Q: What does PW6B95-D3(BJ)//ωB97X-D3(BJ) give for the product complex of the gas-phase protolysis WH2Cp2 + HI → WH2CpI + CpH (singlet) (remark: not checked against measurements)?
A: The relative enthalpy ΔH at 298 K (isolated reactants taken as zero) is -28.2 kJ/mol.